Calculated properties

With TASK, we obtain for Al2O3/Al0.25Ga0.75N(0001) interface with a nearby aluminum vacancy (6.0 Å into the Al0.25Ga0.75N from interface 1 (Ga-face (0001) Al0.25Ga0.75N against Al2O3), site bonded to 4 N) (remark: one site in one model; the defect moves or rebonds away from this site; the same calculation in HSE06 missed its lab check) a transition level above valence band of Al0.25Ga0.75N (+3/0) of 0.38 eV.

With r2SCAN, we obtain for an O-vacancy–2H complex near the interface of a SiO2 overlayer on the polar Al0.25Ga0.75N faces (1.0 Å into amorphous SiO2 from interface 1 (metal-polar Al0.25Ga0.75N(0001)/SiO2)) (remark: one site in one model; a metastable level in HSE06; the same calculation in HSE06 missed its lab check) a transition level above valence band of Al0.25Ga0.75N (+2/+1) of 2.63 eV and a transition level above valence band of Al0.25Ga0.75N (+1/0) of 0.30 eV.

Calculations on an Al vacancy near the Si3N4/Al0.25Ga0.75N interface, polar faces of Al0.25Ga0.75N (interface 2: N-polar Al0.25Ga0.75N(000-1) against Si3N4, site 1.4 Å into Al0.25Ga0.75N with 4 N neighbours) with HISS (remark: one site in one model; a metastable level in HSE06; includes a wider rearrangement of the stack; not converged with the cell's size; the same calculation in HSE06 missed its lab check) yield a transition level above valence band of Al0.25Ga0.75N (+1/-2) of 2.50 eV.